Calculated properties

At the r²SCAN level, BiTa2Zr4Sb (#123) (superlattice with a 2 + 2 repeat) shows a near-Fermi-level density of states (DOS, window half-width ≈ 0.4 eV) of 0.622 states/eV per atom.
According to PBEsol+SOC, hexagonal Ce2O3 has a near-Fermi-level density of states (DOS, window half-width ≈ 0.4 eV) of 1.941 states/eV per atom, a maximum local spin moment of 0.856 μ_B and a magnitude of the largest atomic orbital magnetic moment of 0.586 μ_B.